First-principles data

With LDA, we obtain for the (11-21) CaGa5 surface (space group P6/mmm) a surface formation energy of 0.6 J m-2. Calculations on the (101) surface of Ti4VGe3 (space group I4/mcm) with r²SCAN yield a surface formation energy of 1.9 J m-2. Calculations on the (311) TiFe5 surface (space group F-43m) with r²SCAN yield a surface formation energy of 2.5 J m-2. Calculations on the (0001) Pt9Ag17As surface (space group R3m) with r²SCAN yield a surface formation energy of 1.0 J m-2. With r²SCAN, we obtain for the (101) LuTa3O9 surface (space group P2_1/m) a surface formation energy of 0.8 J m-2. Calculations on the (10-10) Mg2Al7 surface (space group P-31m) with GGA-PBEsol yield a surface formation energy of 0.9 J m-2. With r2SCAN+rVV10, we obtain for the (0001) surface of CaBi2Te4 (space group R-3m) a surface formation energy of 0.1 J m-2. With r2SCAN+rVV10, we obtain for the (311) ZrGe2O6 surface (space group Pbcn) (remark: may be polar) a surface formation energy of 1.8 J m-2. Calculations on a (111) slab of KSH (potassium hydrosulfide) (space group P2_1/m) with r2SCAN+rVV10 yield a surface formation energy of 0.3 J m-2. Calculations on the (001) Ti2Mo3Si3 surface (space group I4/m) with r²SCAN yield a surface formation energy of 2.2 J m-2. With r²SCAN, we obtain for a (101) slab of lithiotantite (LiTa3O8) a surface formation energy of 1.1 J m-2. Calculations on the (001) Rb3Hg2Cl2F5 surface (space group I4/mmm) with r²SCAN yield a surface formation energy of 0.1 J m-2.